Calculated properties

We ran rev-vdW-DF2 on the band of the Si-O stretch of OH bonded to Si (mixed with the motion of the slab's own bonds; bend of OH bonded to Si; 5 modes per cell) at the reacting site before the step Hf-O-H* + TiCl4 → Hf-O-TiCl3* + HCl (earlier: HfCl4 binds at O-H and loses Cl as HCl, then H2O replaces the grafted group's Cl with OH, releasing HCl (three times)) on low-cristobalite SiO2(101) (single-silanol coverage: 4.9 nm⁻²) (1.6 nm² per periodic cell) and found that its average length of the stretching bonds is 1.634 angstrom.